polar orthorhombic (Pca21) ZrO2 with Ca on 9.38% of the cation sites and compensating vacancies on 4.69% of the O sites, stress-free, one quasi-random Zr29Ca3O61 cell, single domain, axis 1 the long one and 3 along the polarization as counted from fluorite by DFT (PBEsol) (remark: not checked against measurements; the polar phase is strongly distorted; functionals disagree widely) → piezoelectric constant d33,f of a clamped film (along c) -2.25 pm/V